Calculated properties

At the PET-OMat-S (machine-learned potential) level, CuHg2BS4 (I-4, #82) shows a C44 of 37.61 GPa, a Hill-averaged Poisson ratio of 0.331, a longitudinal wave velocity of the polycrystalline aggregate of 4.058 km/s, a polycrystalline transverse sound velocity of 2.041 km/s and a θD from elastic constants of 252.4 K.

At the MACE-MPA-0 (machine-learned potential) level, MgTiGa2 (P4/mmm) shows a C44 of 67.97 GPa, a Hill-averaged Poisson ratio of 0.230, a longitudinal wave velocity of the polycrystalline aggregate of 5.532 km/s, a polycrystalline transverse sound velocity of 3.278 km/s and a θD from elastic constants of 425.2 K.

At the SevenNet-0 (machine-learned potential) level, Sb2CrO2Se3 (I4/mmm) shows a C44 of 11.35 GPa, a Hill-averaged Poisson ratio of 0.329, a longitudinal wave velocity of the polycrystalline aggregate of 3.788 km/s, a polycrystalline transverse sound velocity of 1.915 km/s and a θD from elastic constants of 242.4 K.

According to PET-OMat-S (machine-learned potential), CsNaHgS2 (I-4m2) has a C44 of 5.33 GPa, a Hill-averaged Poisson ratio of 0.288, a longitudinal wave velocity of the polycrystalline aggregate of 2.627 km/s, a polycrystalline transverse sound velocity of 1.434 km/s and a θD from elastic constants of 154.6 K.

According to PET-MAD-S 1.6 (machine-learned potential), Zr3ZnAl2 (P4/mmm, #123) has a C44 of 86.73 GPa, a Hill-averaged Poisson ratio of 0.289, a longitudinal wave velocity of the polycrystalline aggregate of 5.481 km/s, a polycrystalline transverse sound velocity of 2.985 km/s and a θD from elastic constants of 372.5 K.

At the MACE-MPA-0 (machine-learned potential) level, LiLa2NbO6 (R3) shows a C44 of 38.42 GPa, a Hill-averaged Poisson ratio of 0.215, a longitudinal wave velocity of the polycrystalline aggregate of 4.362 km/s, a polycrystalline transverse sound velocity of 2.629 km/s and a θD from elastic constants of 365.4 K.

At the PET-OMat-S (machine-learned potential) level, Au2AgSb2Sn (P-4m2) shows a C44 of 3.07 GPa, a Hill-averaged Poisson ratio of 0.465, a longitudinal wave velocity of the polycrystalline aggregate of 2.797 km/s, a polycrystalline transverse sound velocity of 0.712 km/s and a θD from elastic constants of 82.92 K.

According to PET-OMat-S (machine-learned potential), Mg2GeSe4 (I-42m, #121) has a C44 of 18.41 GPa, a Hill-averaged Poisson ratio of 0.310, a longitudinal wave velocity of the polycrystalline aggregate of 3.374 km/s, a polycrystalline transverse sound velocity of 1.771 km/s and a θD from elastic constants of 193.3 K.